Simulation summary

Calculations on MgAu2Pb (space group P63/mmc) with r2SCAN yield a net magnetic moment μ of 0.0 μB/atom.
Calculations on zircon-type yttrium arsenate with r²SCAN+rVV10 yield a calculated density of 4.85 g cm⁻³, an energy relative to the most stable decomposition products of 9 meV per atom and a crystal binding energy relative to isolated atoms of 5.81 eV atom⁻¹. Experiment gives it a density of 4.87 g/cm³ (chernovite).
With r²SCAN+rVV10, we obtain for MoVKCl6 (space group P3) a calculated density of 2.74 g cm⁻³, an energy relative to the most stable decomposition products of 25 meV per atom and a crystal binding energy relative to isolated atoms of 3.85 eV atom⁻¹.
Calculations on LuEuN2 (space group P4/nmm) with r2SCAN yield a volume per atom of 15 Å³/atom.
Calculations on HgTi (space group P4/mmm) with PBE yield a calculated density of 10.91 g cm⁻³, an energy relative to the most stable decomposition products of 42 meV per atom, a crystal binding energy relative to isolated atoms of 2.76 eV atom⁻¹ and an electronic density of states at the Fermi level N(E_F) of 0.74 per eV per atom.
With r²SCAN+rVV10, we obtain for CsRbThBr6 (space group I-4) a formation enthalpy of -2.0 eV atom⁻¹.
Calculations on Cs2(OH)2·H2O (space group Imm2) with r²SCAN+rVV10 yield a calculated density of 3.76 g cm⁻³, an energy relative to the most stable decomposition products of 31 meV per atom and a crystal binding energy relative to isolated atoms of 3.52 eV atom⁻¹.
With r2SCAN, we obtain for BiBa2F (space group I-42d) a calculated density of 5.95 g cm⁻³, an energy relative to the most stable decomposition products of 205 meV per atom and a crystal binding energy relative to isolated atoms of 3.93 eV atom⁻¹.